Calculated properties

formula & space group & case & functional & remark & result \\
\hline
Rb2CaCdF6 & Fm-3m & Al substituting for Cd, 1 in 4 & HSE06 & doubtful: it includes the strain energy of another functional's geometry & substitution energy E$_{sub}$ -1.42 eV \\
Sr$_2$Cu$_4$InGe$_3$ & P$\bar{4}$m2, No. 115 & neutral missing Ge atom (v$_\text{Ge}$) (4-fold site), 30-atom cell & AM05 & - & density of states N(E) averaged over approximately E$_F$ ± 0.4 eV 0.469 states/eV per atom \\
MgHfZrIn & Pmmm & - & r2SCAN+SOC & - & calculated band-gap energy 0.00 eV \\
BaSr3La2O6 & C2 & - & MACE-MPA-0 (machine-learned potential) & - & transverse sound velocity v$_t$ of the polycrystalline aggregate 2.700 km s⁻¹; Θ$_D$ (elastic) 335.5 K \\
tin sesquiselenide (001) surface & Pnma, No. 62 & 7.1 Å film & HSE06 & doubtful: it includes the strain energy of another functional's geometry & γ$_{surf}$ 0.04 J/m2 \\
CsAgCl3 & I4/mmm & neutral Ag-on-Cl antisite (5-fold site), 40-atom cell, from the pure elements & HSE06 & doubtful: it includes the strain energy of another functional's geometry & formation energy E$_f$ 0.68 eV \\
calcium hydride iodide & P4/nmm, No. 129 & 2D sheet, 1 layer & PBEsol+D3(BJ) & - & calculated lowest direct band-gap energy E$_{dir}$ 4.020 eV \\
YScO$_2$ (11$\bar{2}$0) surface & R$\bar{3}$m, No. 166 & 10.6 Å film & MACE-MPA-0 (machine-learned potential) & - & γ$_{surf}$ 0.77 J/m2 \\
Fe$_3$B$_2$ (101) surface & P4/mbm, No. 127 & 3.8 Å film & r²SCAN & doubtful & vacuum work function 4.37 eV \\
TaNbW6 & Cmmm & - & r²SCAN & - & density of states N(E) averaged over approximately E$_F$ ± 0.4 eV 0.395 states/eV per atom \\
W$_2$RuSe$_4$ (001) surface & P$\bar{1}$, No. 2 & 13.4 Å film & HSE06 & - & calculated band-gap energy 1.05 eV \\
In2Al2AsSb3 & Pm & neutral As-on-Al antisite (next to 1 As and 3 Sb), 32-atom cell, from the pure elements & HSE06 & doubtful: it includes the strain energy of another functional's geometry & formation energy E$_f$ 1.84 eV \\
CaRuP & - & (100) slab, about 12 Å thick (on the ordered crystal's own axes), with Mg for the outermost Ca & GGA-PBEsol & - & density of states N(E) averaged over approximately E$_F$ ± 0.2 eV 0.675 states/eV per atom \\
Zr$_5$Fe$_4$Rh (110) surface & P4/mmm, No. 123 & 6.7 Å film & HSE06 & doubtful: it includes the strain energy of another functional's geometry & γ$_{surf}$ 1.60 J/m2 \\
LaRh$_2$ (10$\bar{1}$0) surface & P6$_3$/mmc, No. 194 & 13.9 Å film & MS-B86bl & - & vacuum work function 2.49 eV \\
BaSbAs & P21/m & - & GGA-PBEsol & doubtful & density of states N(E) averaged over approximately E$_F$ ± 0.2 eV 0.310 states/eV per atom \\
Cu2In2Sb & C2/m & (110) surface, 10.5 Å film & HSE06 & - & calculated band-gap energy 0.00 eV \\
MnNiS$_4$ & - & 2D sheet & HISS & doubtful & conduction band minimum below the vacuum level 5.35 eV \\
LaNi$_2$BiSb & P4/nmm, No. 129 & - & GGA-PBEsol & - & density of states N(E) averaged over approximately E$_F$ ± 0.2 eV 0.480 states/eV per atom \\
Hf$_2$GaN & R3m, No. 160 & - & GGA-PBEsol & - & heat of formation -1.20 eV atom⁻¹ \\
Hf$_2$Ta$_4$SiGe$_3$ & Amm2, No. 38 & - & r²SCAN & - & transverse sound velocity v$_t$ of the polycrystalline aggregate 2.968 km s⁻¹; Θ$_D$ (elastic) 382.3 K \\
Ca$_2$MnSnSe$_4$ & P2/m, No. 10 & - & DD-RSH-CAM & - & calculated widest DOS gap near the Fermi level E$_F$ 1.975 eV; calculated occupied-unoccupied gap 1.975 eV; max. atomic spin moment m$_s$ 4.670 μ_B \\
NbCuTe$_2$ (001) surface & P2$_1$/m, No. 11 & 6.9 Å film & GGA-PBEsol & - & calculated band-gap energy 0.00 eV \\
TaWCr$_2$ & Fm$\bar{3}$m, No. 225 & - & GGA-PBEsol & - & density of states N(E) averaged over approximately E$_F$ ± 0.4 eV 0.603 states/eV per atom \\
Nb$_4$Ir$_3$Rh & Pmmm, No. 47 & neutral B in an interstitial position (B$_\text{i}$), 32-atom cell, from the pure elements & r2SCAN+SOC & doubtful: it includes the strain energy of another functional's geometry & formation energy E$_f$ 0.03 eV \\
FrTlCl3 & - & (110) film, about 8 Å thick, with F for the outermost Cl & HSE06 & - & ionization potential (IP) 6.62 eV \\
Ir3Cu & P4/mmm & Rh substituting for Ir (next to 12 Ir), 16.7% Rh & LDA & - & density of states N(E) averaged over approximately E$_F$ ± 0.4 eV 0.884 states/eV per atom \\
PdAu$_5$Cu$_4$ & Cmmm, No. 65 & - & r²SCAN & - & transverse sound velocity v$_t$ of the polycrystalline aggregate 1.633 km s⁻¹; Θ$_D$ (elastic) 223.3 K \\
silicon diarsenide & - & neutral missing Si atom (v$_\text{Si}$) (site 2 of 2) in a sheet, 48-atom cell & HISS & - & ionization potential (IP) 5.99 eV \\
Ti$_3$AgS$_6$ (11$\bar{2}$0) surface & R$\bar{3}$, No. 148 & 8.8 Å film & r2SCAN+D3(BJ)-ATM & - & density of states N(E) averaged over approximately E$_F$ ± 0.2 eV 0.394 states/eV per atom \\
VTe$_2$H & R3m, No. 160 & 2D sheet, 2 layers & HSE06+D3 & - & calculated lowest direct band-gap energy E$_{dir}$ 1.880 eV; hole effective mass (harmonic mean over directions) 0.325 m₀ \\
Rb$_2$AgAsS$_4$ & P$\bar{1}$, No. 2 & Cl replacing S (Cl$_\text{S}$) (site 3 of 4), 1 in 16 & HSE06 & - & lattice constant a 6.863 Å; lattice parameter b 7.205 Å; c-axis lattice parameter 11.29 Å; average distance from the dopant site to its 2 nearest neighbors 2.854 Å; relative change in volume per atom 1.205 % \\